{"compound": "Si", "space_group": "Fd-3m", "system": "recoiling Si atom, bonded to 4 Si, 144-atom cell at 0 K, kicked along [0.29 0 -1], 44° from pointing at a bonded neighbour, on a line that passes 1.4 Å from the Si atom 4.3 Å ahead, one trajectory after a recoil of 24.8 eV", "method": "r²SCAN molecular dynamics", "displacement of the primary knock-on atom from its lattice site at 3.47 fs [Å]": 0.45, "displacement of the primary knock-on atom from its lattice site at 5.26 fs [Å]": 0.67, "displacement of the primary knock-on atom from its lattice site at 8.07 fs [Å]": 1.01, "displacement of the primary knock-on atom from its lattice site at 11.07 fs [Å]": 1.34, "displacement of the primary knock-on atom from its lattice site at 16.33 fs [Å]": 1.89, "displacement of the primary knock-on atom from its lattice site at 25.16 fs [Å]": 2.77}